{"compound": "AlB2-type Ga2Ca", "method": "AM05", "mean density of states in a window of roughly ±0.2 eV centred on EF [states/eV per atom]": 0.476, "avg. Fermi velocity vF [10⁵ m/s]": 5.655}
{"compound": "Hg2STe", "space_group": "R-3m", "system": "at 3 GPa", "method": "PBEsol", "mean density of states in a window of roughly ±0.2 eV centred on EF [states/eV per atom]": 0.514, "avg. Fermi velocity vF [10⁵ m/s]": 6.441, "enthalpy relative to the P4/nmm phase [meV atom⁻¹]": 0.700}
{"compound": "Ga2B2N3P", "space_group": "Pmm2", "method": "PBE", "mean density of states in a window of roughly ±0.2 eV centred on EF [states/eV per atom]": 0.199}
{"compound": "La2TiScO6", "space_group": "P4/mmm", "method": "MS2", "mean density of states in a window of roughly ±0.2 eV centred on EF [states/eV per atom]": 0.390}
{"compound": "AlFe3B", "space_group": "Pm-3m", "system": "in the unit cell of Fe3AlC", "method": "PBEsol", "mean density of states in a window of roughly ±0.2 eV centred on EF [states/eV per atom]": 0.796, "electron spin polarization in an energy window around EF [%]": -44.46, "largest on-site spin moment [Bohr magnetons]": 1.364}
{"compound": "WMo", "space_group": "Cmmm", "system": "+2% biaxial strain in the (001) plane, other dimensions held", "method": "PBEsol", "remark": "doubtful: the k-mesh, or the interpolation on it, may be too coarse", "mean density of states in a window of roughly ±0.2 eV centred on EF [states/eV per atom]": 0.551}
{"compound": "L12 lanthanum tristannide", "space_group": "Pm-3m", "method": "PBE", "remark": "doubtful", "mean density of states in a window of roughly ±0.2 eV centred on EF [states/eV per atom]": 0.619, "avg. Fermi velocity vF [10⁵ m/s]": 5.940}
{"compound": "In6GeS", "space_group": "P-6m2", "method": "SCAN", "mean density of states in a window of roughly ±0.2 eV centred on EF [states/eV per atom]": 0.402}
{"compound": "TiMgCl3", "space_group": "Cmcm", "method": "PBEsol", "remark": "doubtful", "mean density of states in a window of roughly ±0.2 eV centred on EF [states/eV per atom]": 0.361, "electron spin polarization in an energy window around EF [%]": 88.72}
{"compound": "RuTa2N3", "space_group": "P-6", "method": "LDA", "mean density of states in a window of roughly ±0.2 eV centred on EF [states/eV per atom]": 0.617}
{"compound": "Ni3Pd", "space_group": "Pmmn", "system": "spins ferromagnetic", "method": "rVV10", "mean density of states in a window of roughly ±0.2 eV centred on EF [states/eV per atom]": 2.046, "electron spin polarization in an energy window around EF [%]": -82.24, "largest on-site spin moment [Bohr magnetons]": 0.701}
{"compound": "PdPtFe2", "space_group": "P4/mmm", "system": "-1% (100) biaxial strain", "method": "r²SCAN", "mean density of states in a window of roughly ±0.2 eV centred on EF [states/eV per atom]": 0.567, "avg. Fermi velocity vF [10⁵ m/s]": 4.690, "electron spin polarization in an energy window around EF [%]": -55.92, "largest on-site spin moment [Bohr magnetons]": 3.179}
{"compound": "Sr2RuSnO6", "space_group": "P4/mmm", "system": "at 4 GPa", "method": "PBE", "remark": "not the ground state", "mean density of states in a window of roughly ±0.2 eV centred on EF [states/eV per atom]": 0.309}
{"compound": "Ba2NbSnO6", "space_group": "I4/m", "method": "r²SCAN", "mean density of states in a window of roughly ±0.2 eV centred on EF [states/eV per atom]": 0.173}
{"compound": "potassium hexachlorotantalate(IV)", "space_group": "Fm-3m", "system": "under an applied pressure of 0.5 GPa", "method": "PBE", "mean density of states in a window of roughly ±0.2 eV centred on EF [states/eV per atom]": 0.771}
{"compound": "Al6CoRu3", "space_group": "P3m1", "method": "AM05", "mean density of states in a window of roughly ±0.2 eV centred on EF [states/eV per atom]": 0.504}